DFT results

According to AMSET, without screening, in r2SCAN with spin-orbit coupling, AgAs2 [P2_1/c] (temperature: 600, carriers: electrons, doping: 19) has an n-type Seebeck coefficient S (10¹⁹ cm⁻³, 600 K, AMSET) of -369 μV/K.